First-principles data

amorphous Si51Al38P11 oxide by r2SCAN+rVV10 (remark: a learned potential made the glass) => electronic dielectric constant ε_el 2.35, static dielectric constant κ 5.04
a-Ge0.48Te0.29Se0.23 by r2SCAN+rVV10 (remark: a learned potential made the glass) => electronic dielectric constant ε_el 16.1, static dielectric constant κ 29.8
a-SiBCH (atomic ratio Si:B:C:H = 62:18:5:15, ρ = 2.402 g/cm³) by r2SCAN+rVV10 (remark: a learned potential made the glass) => scalar pressure P 3.6 GPa
amorphous La2O3, interstitial Na, mean over sites by DFT-r2SCAN (remark: the same calculation in HSE06 failed its lab check; a learned potential made the glass) => ε(0/+1) − E_v 3.25 eV
amorphous tin zinc oxide (Zn/(Sn+Zn) = 0.4) by r2SCAN+rVV10 (remark: a learned potential made the glass; this method failed its lab check; its conductivities tend to be low) => Allen–Feldman (AF) thermal conductivity at T = 300 K 0.839 W m-1 K-1, thermal diffusivity D at T = 300 K 0.324 mm²/s
a-Ta0.58Pb0.31Al0.11O1.93 by r2SCAN+rVV10 (remark: a learned potential made the glass) => average BEC of Al 3.14 e, average BEC of O -2.43 e, average BEC of Pb 3.18 e, average BEC of Ta 5.72 e
a-Se0.6S0.33As0.07 by r2SCAN+rVV10 (remark: a learned potential made the glass; its conductivities tend to be high) => Cahill-Pohl minimum thermal conductivity at 300 K 0.24 W m-1 K-1, Cahill–Pohl κ_min in the high-temperature limit 0.24 W m-1 K-1, longitudinal sound velocity 2.05 km s⁻¹, shear-wave velocity V_S 1.07 km s⁻¹
amorphous germanium-oxygen (33.3 at.% Ge and 66.7 at.% O), Rh at the Ge position (RhGe), mean over sites, Fermi level at the valence band's top, against fcc Rh and Ge by DFT-r2SCAN (remark: the same calculation in HSE06 failed its lab check; a learned potential made the glass) => ΔE_f (charge state +1) 4.13 eV, ΔE_f (charge state 0) 5.12 eV, ΔE_f (charge state -1) 7.77 eV, ΔE_f (charge state -2) 11.94 eV